{"formula": "Si-doped layered hexagonal Al0.75Sc0.25N with charge-compensating cation vacancies (Si on 6.25%, vacancies on 2.08% of cation sites), layers held flat", "case": "in-plane lattice fixed to that of wurtzite (0001) at +2% biaxial strain, one Al32Sc12Si3N48 special quasirandom structure", "xc": "r²SCAN+rVV10", "remark": "not checked against measurements", "ΔE relative to the wurtzite film [meV per formula unit]": 170.3}